DFT results

Formula, Symmetry, Theory, ΔH_mix relative to Fr2Na3I5 (C2/m) and Fr2Na3Cl5 (C2/m) [meV/atom]
Fr2Na3ICl4, Cm, HSE06 hybrid DFT, 15.02